Simulation summary

ScOI, Br(I) defect (2-fold site) in a sheet, 25% Br by HSE12 -> calculated widest band gap in the vicinity of the Fermi level 3.459 eV, calculated HOMO-LUMO gap 3.459 eV
Na4HF3 in Pm-3m, No. 221, Li(Na) defect (next to 4 F and 2 H), 1 in 16 by r2SCAN -> unit cell dimension a 4.600 Å, average distance from the impurity site to the 6 nearest atoms 2.200 Å, ΔV/V (per-atom volumes) -1.958 %